Si at the Σ11 (113)[1-10] symmetric tilt grain boundary in bcc Mo, substituting for Mo, 3.04 solute atoms per nm² by LAK + Landauer transport (remark: the same calculation in r2SCAN missed its lab check on pure metals' clean boundaries; may not be converged) → excess specific resistance relative to the clean boundary 0.291 fΩ m², specific resistance 1.20 fΩ m², 1 − T̄ (T̄ = mean electron transmission probability) 58.6 %, specific Landauer conductance (per unit area) 0.4876 ×10¹⁵ S/m²